In6TeSe2S3 [Cm, No. 8], sheet, 1 layer; PBE+D3(BJ); cleavage energy: 0.30 J/m2
ordered Sn0.5Ge0.5Se2 [P2/m, No. 10], sheet, 3 layers; PBE+D3(BJ); cleavage energy: 0.39 J/m2
α-GeSe [Pnma], sheet, 2 layers; LDA; cleavage energy: 0.46 J/m2
3R-MoTe2, sheet, 3 layers; rVV10; cleavage energy: 0.46 J/m2
3R graphite (C), sheet, 1 layer; r2SCAN+rVV10; cleavage energy: 0.39 J/m2
AlCl3 [C2/m, No. 12], sheet, 1 layer; PBE+D3(BJ); cleavage energy: 0.18 J/m2
3R-MoSe2 [R3m, No. 160], sheet, 3 layers; PET-MAD-S 1.6+D3(BJ) (machine-learned potential); cleavage energy: 0.47 J/m2
BN [P-6m2, No. 187], sheet, 3 layers; LDA; cleavage energy: 0.19 J/m2